Calculated properties

Within r²SCAN+rVV10, the tetragonal (P42/nmc) phase of Hf0.75Zr0.25O2 doped with Sc on 12.5% of cation sites, with 3.12% of the O sites vacant for charge compensation (σ = 0, single SQS configuration, Hf21Zr7Sc4O62) (remark: not checked against measurements) is found to have a shortest pseudocubic lattice parameter of 5.057 Å, a length of the middle pseudocubic axis of 5.060 Å and a longest pseudocubic lattice constant of 5.122 Å.
Y incorporated on the Zn sublattice in sphalerite (zinc(II) sulfide) was studied in HSE06 hybrid DFT, where its Y–S nearest-neighbour bond length for charge +1 equals 2.54 Å and its Y off-site displacement, q = +1 equals 0.09 Å.
Within rev-vdW-DF2, adsorbed CH2C(CH)CH2 on Al/Ru-terminated RuAl(110) is found to have a shortest C-Ru distance (adsorbate C, surface Ru) of 2.03 Å, a shortest C-Al distance (adsorbate C, surface Al) of 2.12 Å, a maximum C–H bond distance in the adsorbate of 1.11 Å and a longest intra-adsorbate C-C bond length of 1.51 Å.
Within r²SCAN+rVV10, the reaction Ga-O + HBr → Ga-Br + H-O of one molecule with one Ga-O bond in Ga2O3 (amorphous) (final state of the reaction at one typical site: 1.84 Å bond, attacked Ga with 4 O neighbors, leaving O with 3 Ga neighbors, angles to the bond 114° and 114°) (remark: a learned potential made the glass; other bonds change too; the molecule falls apart with no barrier; the attacked bond doesn't fully break) is found to have a q_Bader(attacked Ga) of 1.92 e, a net Bader charge on the departing O of -1.31 e, a Bader charge on the Br atom of the molecule of -0.58 e and a net atomic charge of the transferred H from Bader analysis of 0.66 e.